Computed values

At the r2SCAN+rVV10 level, tetragonal PtBi₄ (I4₁/a, #88) shows a platinum electric field gradient (V_zz) of 1.65 ×10²¹ V/m² and an asymmetry parameter of the electric field gradient at Pt of 0.00.

According to r2SCAN+rVV10, Cd(0001) deposited on corundum-type Al₂O₃(0001) (remark: this method failed a lab check: a work of adhesion's change between two substrates) has an angle of contact of 58 degrees.

According to r2SCAN + SOC, C8H6CdCl2N4 (Cmcm) has a σ/τ (undoped, 900 K) of 1.3e-05 ×10¹⁸ per Ω m s.

At the r2SCAN + SOC level, Ta2WFe (P4/mmm) shows a tantalum orbital moment m_orb for S ∥ c of 0.001 μ_B, a tungsten orbital moment m_orb for S ∥ c of 0.006 μ_B, a m_L(Ta) with spins along the a direction of -0.034 μ_B and a m_L(W) with spins along the a direction of 0.000 μ_B.

At the DFT (r2SCAN) level, Ir-193 Mossbauer data on trigonal CaAgIrF₆ (P-31c, #163) shows an iridium quadrupole splitting Δ of -0.66 mm/s, an iridium electric field gradient (V_zz) of -4.25 ×10²¹ V/m² and an asymmetry parameter of the electric field gradient at Ir of 0.00.

According to DFT (r2SCAN), tetragonal MnCuAu₂ (I4/mmm, #139) has an asymmetry parameter of the electric field gradient at Mn of 0.00.

According to DFT (r2SCAN), orthorhombic MoCrNiIr (Pmmm, #47) has an asymmetry parameter of the electric field gradient at Mo of 0.06.

According to r2SCAN with HSE06 band edges, a vacant magnesium site in monoclinic SrLaMgTaO₆ (Pc, #7) has a charge-state transition level (+4/+3) referenced to the VBM of 0.57 eV and a charge-state transition level (+3/+2) referenced to the VBM of 0.91 eV.

At the DFT (r2SCAN) level, rhombohedral CaHf₄(PO₄)₆ (R-3, #148) (300 K) shows a lattice contribution to the thermal conductivity along c within one grain of size 100 nm of 1.0 W/m-K.

According to DFT (r2SCAN), cubic Ca₈PtN₄ (F-43m, #216) has a polaronic hole mass of 0.56 m_e.

According to DFT (r2SCAN), Nb₃Mo/a-SiO₂ (remark: a learned potential made the glass) has a W_sep (unrelaxed) of 1.972 J/m².

At the r2SCAN + SOC level, MnPd6Cu (Fm-3m) shows a Mn orbital magnetic moment (spin quantization axis along [1 1 −1]) of 0.016 μ_B, a Pd orbital magnetic moment (spin quantization axis along [1 1 −1]) of 0.003 μ_B and a Mn orbital magnetic moment (spin quantization axis along [1 −1 0]) of 0.017 μ_B.